DFT results

1. the gas-phase dissociative electron attachment e⁻ + c-C3F6 → C3F5 (SMILES F[C]1C(F)(F)C1(F)F) + F⁻, parent molecule: hexafluorocyclopropane: B2GP-PLYP-D3(BJ)//ωB97X-D3(BJ) (remark: not checked against measurements) thermochemical threshold at 0 K 1.55 eV
2. the gas-phase ion-pair formation e⁻ + IrOI → IrI⁺ + O⁻ + e⁻: ωB97M-V//ωB97X-D3(BJ) (remark: not checked against measurements; unsure, as CCSD(T) disagrees; a ground state's spin is unsure; spin-contaminated) thermochemical threshold at 0 K 11.78 eV
3. gas-phase dissociative ionization e⁻ + Pt(CO)2(NCMe) → Pt(CO)2 + MeCN⁺ + 2 e⁻, NCMe: acetonitrile: B2GP-PLYP-D3(BJ)//ωB97X-D3(BJ) (remark: not checked against measurements) thermochemical threshold at 0 K 12.52 eV
4. gas-phase DEA channel CHF₂CF₂CH₂F + e⁻ → CHF₂CFCH₂F⁻ (as loosely bound fragments) + F, parent molecule: 1,1,2,2,3-pentafluoropropane: r²SCAN-D4//ωB97X-D3(BJ) (remark: not checked against measurements) thermochemical threshold at 0 K 2.41 eV
5. gas-phase ion-pair formation e⁻ + Ir(MeCp)(C2H4) → Ir(C2H4)⁺ + MeCp⁻ + e⁻: ωB97M-V//ωB97X-D3(BJ) (remark: not checked against measurements) thermochemical threshold at 0 K 9.74 eV
6. dissociative electron attachment to gas-phase WF₂Cl₃ yielding WF₂Cl₂⁻ + Cl: PBE0-D3(BJ)//ωB97X-D3(BJ) (remark: not checked against measurements) thermochemical threshold at 0 K 1.04 eV
7. gas-phase dissociative ionization e⁻ + TeH(OMe) → TeH + OCH3⁺ (rearranged) + 2 e⁻: ωB97M-V//ωB97X-D3(BJ) (remark: not checked against measurements) thermochemical threshold at 0 K 9.10 eV
8. gas-phase dissociative electron attachment e⁻ + SiF(OMe)3 → Si(OMe)3⁻ + F: r²SCAN-D4//ωB97X-D3(BJ) (remark: not checked against measurements) thermochemical threshold at 0 K 5.65 eV
9. reaction MoH(CO)₅(g) + e⁻ → MoH(CO)₄⁺(g) + CO(g) + 2e⁻: ωB97M-V//ωB97X-D3(BJ) (remark: not checked against measurements; far from the other functionals) thermochemical threshold at 0 K 8.56 eV
10. gas-phase ion-pair formation e⁻ + PH2(SiMe3) → PH2⁻ + SiMe3⁺ + e⁻: ωB97M-V//ωB97X-D3(BJ) (remark: not checked against measurements) thermochemical threshold at 0 K 8.11 eV
11. CH₃OCF₂ + F⁺ + 2e⁻ channel in the electron ionization of gas-phase CF₃OCH₃, parent molecule: methyl trifluoromethyl ether: CCSD(T)//ωB97X-D3(BJ) thermochemical threshold at 0 K 22.80 eV
12. gas-phase electron-impact dissociative ionization V(OH) + e⁻ → OH⁺ + V + 2e⁻: B2GP-PLYP-D3(BJ)//ωB97X-D3(BJ) (remark: not checked against measurements; a ground state's spin is unsure) thermochemical threshold at 0 K 17.18 eV
13. dissociative electron attachment to gas-phase GaCl₂Br yielding GaCl₂⁻ + Br: PBE0-D3(BJ)//ωB97X-D3(BJ) (remark: not checked against measurements) thermochemical threshold at 0 K 0.54 eV
14. the gas-phase dissociative ionization e⁻ + GeF2(OH)2 → GeF(OH)2 + F⁺ + 2 e⁻: r²SCAN-D4//ωB97X-D3(BJ) (remark: not checked against measurements) thermochemical threshold at 0 K 22.80 eV
15. gas-phase dissociative ionization e⁻ + InMe2(iPr) → InMe(iPr) + CH3⁺ + 2 e⁻: PBE0-D3(BJ)//ωB97X-D3(BJ) (remark: not checked against measurements) thermochemical threshold at 0 K 12.54 eV
16. ionizing electron–SiO(OH)₂ collision producing SiO(OH) + OH⁺ + 2e in the gas phase: r²SCAN-D4//ωB97X-D3(BJ) (remark: not checked against measurements) thermochemical threshold at 0 K 18.18 eV
17. gas-phase dissociative electron attachment e⁻ + Mo(NtBu)(NMe2) → Mo(NMe2) + NtBu⁻: ωB97M-V//ωB97X-D3(BJ) (remark: not checked against measurements) thermochemical threshold at 0 K 4.33 eV
18. the gas-phase dissociative ionization e⁻ + VO2F → VOF + O⁺ + 2 e⁻: CCSD(T)//ωB97X-D3(BJ) (remark: not checked against measurements; a large triples correction) thermochemical threshold at 0 K 19.43 eV
19. gas-phase dissociative electron attachment e⁻ + BMe(OH2) → B(OH2)⁻ (as loosely held pieces) + CH3: CCSD(T)//ωB97X-D3(BJ) (remark: not checked against measurements) thermochemical threshold at 0 K -1.79 eV
20. gas-phase DEA channel InF₃(py) + e⁻ → InF₃⁻ + py, py: pyridine: ωB97M-V//ωB97X-D3(BJ) (remark: not checked against measurements) thermochemical threshold at 0 K -0.88 eV
21. the gas-phase dissociative ionization e⁻ + HC3N → CHCC⁺ + N + 2 e⁻, parent molecule: cyanoacetylene: r²SCAN-D4//ωB97X-D3(BJ) thermochemical threshold at 0 K 17.57 eV
22. gas-phase dissociative ionization e⁻ + Ir(Me-amd)(C2H4)2 → Ir(Me-amd)(C2H4)⁺ + C2H4 + 2 e⁻, Me-amd: N,N'-dimethylacetamidinato: PBE0-D3(BJ)//ωB97X-D3(BJ) (remark: not checked against measurements) thermochemical threshold at 0 K 8.32 eV
23. BeCl + Cl⁺ + 2e⁻ channel in the electron ionization of gas-phase BeCl₂: PBE0-D3(BJ)//ωB97X-D3(BJ) (remark: not checked against measurements) thermochemical threshold at 0 K 18.40 eV
24. the gas-phase dissociative electron attachment e⁻ + Ni(MeCp)H → Ni(MeCp)⁻ + H: B2GP-PLYP-D3(BJ)//ωB97X-D3(BJ) (remark: not checked against measurements; a ground state's spin is unsure) thermochemical threshold at 0 K 1.54 eV
25. PF₂ + F⁺ + 2e⁻ channel in the electron ionization of gas-phase PF₃: ωB97M-V//ωB97X-D3(BJ) (remark: not checked against measurements) thermochemical threshold at 0 K 23.08 eV
26. ion-pair production in the gas phase (e + SiFClBr₂ → SiFClBr⁺ + Br⁻ + e): ωB97M-V//ωB97X-D3(BJ) (remark: not checked against measurements) thermochemical threshold at 0 K 8.68 eV
27. gas-phase dissociative ionization e⁻ + SiH3(OPh) → SiH3 + OPh⁺ + 2 e⁻: B2GP-PLYP-D3(BJ)//ωB97X-D3(BJ) (remark: not checked against measurements) thermochemical threshold at 0 K 12.50 eV
28. the gas-phase ion-pair formation e⁻ + SiMe(NEt2) → Si(NEt2)⁺ + CH3⁻ + e⁻: ωB97M-V//ωB97X-D3(BJ) (remark: not checked against measurements) thermochemical threshold at 0 K 8.99 eV
29. gas-phase dissociative electron attachment e⁻ + HfCl3(SMe) → HfCl2(SMe) + Cl⁻: ωB97M-V//ωB97X-D3(BJ) (remark: not checked against measurements) thermochemical threshold at 0 K 1.74 eV
30. the gas-phase dissociative ionization e⁻ + AlHFCl → AlFCl⁺ + H + 2 e⁻: CCSD(T)//ωB97X-D3(BJ) (remark: not checked against measurements) thermochemical threshold at 0 K 11.82 eV
31. gas-phase ion-pair formation e⁻ + InMe2Ph → InMe2⁺ + Ph⁻ + e⁻: ωB97M-V//ωB97X-D3(BJ) (remark: not checked against measurements) thermochemical threshold at 0 K 7.92 eV
32. gas-phase ion-pair formation e⁻ + Ta(NtBu)(NH2)2 → Ta(NH2)2⁻ + NtBu⁺ (rearranged) + e⁻: r²SCAN-D4//ωB97X-D3(BJ) (remark: not checked against measurements) thermochemical threshold at 0 K 11.75 eV